{"compound": "reaction Mo((CH3)3CN)2Cl2(g) + 1/2 N2H4(g) → Mo(s) + 2 CH3C(CH2)CH3(g) + H2(g) + 3/2 N2(g) + 2 HCl(g)", "method": "CCSD(T) with measured sublimation enthalpies", "reaction enthalpy at 298 K [eV]": 0.95}
{"compound": "the reaction Ru(EtCp)(dmpd)(g) + 28 N2O(g) → Ru(s) + 14 CO2(g) + 10 H2(g) + 28 N2(g)", "system": "dmpd: 2,4-dimethylpentadienyl", "method": "CCSD(T) with measured sublimation enthalpies", "reaction enthalpy at 298 K [eV]": -83.11}
{"compound": "reaction Ir(acac)(CO)2(g) + 9/4 N2H4(g) → Ir(s) + 4 CO(g) + 2 H2(g) + 9/4 N2(g) + 3 CH4(g)", "system": "acac: acetylacetonate", "method": "CCSD(T) with measured sublimation enthalpies", "reaction enthalpy at 298 K [eV]": -2.19}